{"compound": "clean (100) surface of silicon with buckled dimers in a p(2×2) arrangement", "system": "one impact of a neutral 5 eV Cl atom, incident along the normal, on a line that passes 1.79 Å from Si at the top and 0.84 Å from Si 1.4 Å below the top, slab at 0 K, at the moment of the greatest force on the projectile", "method": "RPBE on r2SCAN geometries", "remark": "not checked against measurements; one trajectory, not a mean", "potential energy (relative to the slab at rest and the projectile far away) [eV]": 0.18}